monoclinic Y2CoSi2 (C2/m, monoclinic) / r2SCAN (remark: the magnetic order is undecided) / largest atom-resolved magnetic moment: 1.02 μ_B / magnetic polarization J: 0.04 T / absolute spin polarisation at the Fermi level: 46 %